Q: What does RPBE give for SnIr₂Si₂ in I4/mmm (remark: on (001))?
A: The potential of zero charge in RPBE is -0.67 V and the double layer's capacitance in RPBE is 15.9 μF/cm².

Q: What does RPBE give for PtTe in P4/nmm (remark: on (201))?
A: The potential of zero charge in RPBE is -0.29 V and the double layer's capacitance in RPBE is 13.9 μF/cm².

Task: estimate the RPBE result for michenerite (PdBiTe) (remark: on (100)).
Answer: potential of zero charge in RPBE -0.44 V and double layer's capacitance in RPBE 16.0 μF/cm²

Task: estimate the RPBE result for Pt₂CsGe₂ in Fmmm (remark: on (001)).
Answer: potential of zero charge in RPBE -2.50 V and double layer's capacitance in RPBE 11.1 μF/cm²

Task: estimate the RPBE result for CdNi in Cmcm (remark: on (010)).
Answer: potential of zero charge in RPBE -0.79 V and double layer's capacitance in RPBE 18.7 μF/cm²

Task: estimate the RPBE result for Pd₁₆S₇ in I-43m (remark: on (111)).
Answer: potential of zero charge in RPBE 0.24 V and double layer's capacitance in RPBE 14.8 μF/cm²

Task: estimate the RPBE result for Cu2HfTe4 in R-3m (remark: on (0001)).
Answer: potential of zero charge in RPBE -0.63 V and double layer's capacitance in RPBE 12.8 μF/cm²

Q: What does RPBE give for Pd₁₅CsS₂ in P-3 (remark: on (0001))?
A: The potential of zero charge in RPBE is -1.89 V and the double layer's capacitance in RPBE is 10.4 μF/cm².

Task: estimate the RPBE result for AlPtMn in P6₃/mmc (remark: on (0001)).
Answer: potential of zero charge in RPBE -1.24 V and double layer's capacitance in RPBE 21.6 μF/cm²

Task: estimate the RPBE result for ordered CoRuGa₀.₅Al₁.₅ in P4/nmm (remark: on (114)).
Answer: potential of zero charge in RPBE -0.14 V and double layer's capacitance in RPBE 18.3 μF/cm²

Task: estimate the RPBE result for Sn2AsTe in R-3m (remark: on (0001)).
Answer: potential of zero charge in RPBE 0.04 V and double layer's capacitance in RPBE 13.0 μF/cm²

Q: What does RPBE give for BiPb₂Te₄ in R-3m (remark: on (0001))?
A: The potential of zero charge in RPBE is 0.60 V and the double layer's capacitance in RPBE is 15.9 μF/cm².

Task: estimate the RPBE result for LiNdCo26Ni14InAl3B12 in R3m (remark: on (0001)).
Answer: potential of zero charge in RPBE -1.04 V and double layer's capacitance in RPBE 15.0 μF/cm²

Task: estimate the RPBE result for Bi₂TlTe₄ in R-3m (remark: on (0001)).
Answer: potential of zero charge in RPBE 0.40 V and double layer's capacitance in RPBE 13.9 μF/cm²

Task: estimate the RPBE result for cupric telluride in R-3m (remark: on (0 1 −1 11)).
Answer: potential of zero charge in RPBE 0.31 V and double layer's capacitance in RPBE 15.5 μF/cm²

Q: What does RPBE give for InSb in R-3m (remark: on (11−20))?
A: The potential of zero charge in RPBE is -0.60 V and the double layer's capacitance in RPBE is 12.8 μF/cm².

Q: What does RPBE give for Sn₂AuPt in P-3m1 (remark: on (10−10))?
A: The potential of zero charge in RPBE is -0.44 V and the double layer's capacitance in RPBE is 17.9 μF/cm².